Fe$_{2}$PtRu (space group P4/mmm, no. 123), biaxial ε$_{∥}$ = +1%, (001) plane by optB88-vdW => magnetization M 0.00 μB/atom
Mg$_{3}$As$_{2}$ (magnesium arsenide) (space group Pn-3m, no. 224) by r²SCAN (remark: without LO-TO splitting) => highest optical phonon frequency at Γ 367 cm^-1
Se$_{4}$SnV, two-dimensional crystal, uniaxial strain of +0.5% in the sheet plane, transverse to the shortest primitive vector by GGA-PBEsol => workfunction 5.43 eV
BaPbSr2Hf4O12 (space group I4/mmm) by PBE0@PBE => computed VBM–CBM gap 5.79 eV
Ga$_{2}$SSe (space group P6$_{3}$mc, no. 186), -2% strain applied along the [1-100] axis by mBJ => hole eff. mass (directional harmonic avg.) 0.485 m0
Al$_{3}$C$_{5}$Zr$_{3}$ (space group P6$_{3}$/mmc, no. 194) by optB88-vdW => N(E) within ~0.4 eV of E$_{F}$ 0.094 states/eV per atom
Al$_{2}$C$_{4}$Mo$_{3}$Ti$_{3}$ (space group P-3m1, no. 164), 4 GPa by TPSS (remark: doubtful: the average over energy may be far from the value at the Fermi level itself, and can even change the other way) => N(E) within ~0.4 eV of E$_{F}$ 0.441 states/eV per atom
Sn2Mo2N5F5 (space group Pm), +1.5% shear strain between [001] and [010] by PET-MAD-S 1.6 (machine-learned potential) (remark: doubtful: the cells may differ in a second way, such as a distortion that only some of them made, so their differences needn't come from the stated change) => strain-induced change in total energy -35.84 meV atom⁻¹, shear stress component 0.295 GPa
K$_{2}$NbO$_{6}$Ta (space group Amm2, no. 38) by GGA-PBEsol => distance from niobium to the furthest atom in its first coordination sphere 2.107 Å
ZrGeO$_{4}$ (zirconium germanate) (space group P-4m2, no. 115) by GGA-PBE => effective mass of electrons 0.26 m0
HfTiN (space group Pmn21), +0.8% uniaxial strain along [010] by r²SCAN => volume per atom 13.8 Å³/atom
AlIn$_{2}$P$_{3}$ (space group I-4m2, no. 119) by PET-MAD-S 1.6 (machine-learned potential) => K$_{0}$ 69 GPa
Mo$_{3}$Se$_{8}$W (space group Imm2, no. 44), biaxial ε$_{∥}$ = +0.8%, (010) plane by GFN1-xTB (tight binding) (remark: doubtful) => hole eff. mass (directional harmonic avg.) 1.298 m0
Al$_{2}$N$_{5}$Sc$_{3}$ (space group C2/m, no. 12), biaxial ε$_{∥}$ = +3%, (100) plane by PET-OMAD-S (machine-learned potential) => volume per atom 10.6 Å³/atom
HfZrSe4 (space group Pmmn) by SevenNet-0+D3(BJ) (machine-learned potential) => formation enthalpy -1.20 eV per atom
Cd2Sb2O5 (space group P-3m1) by r2SCAN+rVV10 (remark: doubtful) => N(E) within ~0.2 eV of E$_{F}$ 0.049 states/eV per atom
MoNbO$_{9}$W (space group P4mm, no. 99), cell parameters taken from WMoIrO$_{9}$ by GGA-PBEsol => N(E) within ~0.4 eV of E$_{F}$ 0.318 states/eV per atom
GeO$_{8}$SiZr$_{2}$ (space group I-4, no. 82) by GGA-PBE => computed VBM–CBM gap 3.97 eV
TiSiO$_{4}$ (titanium orthosilicate) (space group P-6m2, no. 187), +3% strain applied along the [1-100] axis by GGA-PBE => volume per atom 21.1 Å³/atom
MnCl$_{2}$ (manganese chloride) (space group C2/m, no. 12) by DFT-LDA => volume per atom 20.3 Å³/atom
AgCsO (space group I4/mmm, no. 139) by PBE+D3(BJ) => computed E$_{g}$^dir 1.477 eV
GeSi5C6 (space group P3m1) by PET-MAD-S 1.6 (machine-learned potential) => formation enthalpy -0.22 eV per atom
Cd$_{3}$HgS$_{4}$ (space group Pm, no. 6), 4.5 GPa by GGA-PBEsol => hole eff. mass (directional harmonic avg.) 0.240 m0
Cl$_{2}$CsIn (space group Cmcm, no. 63) by GGA-PBEsol => formation enthalpy -1.35 eV per atom